{"formula": "delta′-NbN", "sg": "P6₃/mmc", "case": "(10-10) facet, 10.2 Å film", "measured": "NbN (phase not stated): work function 3.92 eV", "xc": "r2SCAN meta-GGA", "WF [eV]": 3.80}
{"formula": "triclinic Mg₄SnGeSi₂N₈", "sg": "P1", "xc": "DFT-LDA", "directionally averaged hole effective mass (harmonic mean) [m_0]": 1.719}
{"formula": "orthorhombic Ni₂GeSi", "sg": "Pmm2", "xc": "DFT (PBE)", "remark": "without LO-TO splitting", "highest Γ-point phonon frequency [cm-1]": 348}
{"formula": "rock-salt NaH", "case": "(110) facet, 3.4 Å film", "xc": "revPBE+D3", "E_vac − E_CBM [eV]": 1.66}
{"formula": "monoclinic HfZrSe₄", "sg": "C2/m", "xc": "DFT (PBE)", "remark": "doubtful: the gap is so narrow that the bands may be crossed or inverted", "calculated bandgap energy [eV]": 0.12}
{"formula": "trigonal Cd₅MgS₅Se", "sg": "P31m", "case": "(10-10) facet, 18.6 Å film", "xc": "CHGNet 0.3.0 (machine-learned potential)", "surface energy σ [J/m²]": 0.20}
{"formula": "cubic SnSi₃C₄", "sg": "P-43m", "case": "P atom occupying a Sn lattice site, 1 in 4", "xc": "revPBE", "substitution energy E_sub [eV]": -1.17}
{"formula": "tetragonal CuSnO₂", "sg": "P4mm", "xc": "rev-vdW-DF2", "length of lattice vector a [angstrom]": 3.849, "length of lattice vector c [angstrom]": 4.192, "density [g cm⁻³]": 5.728, "average nearest-neighbor distance [angstrom]": 2.032, "average interlayer distance d [angstrom]": 4.192}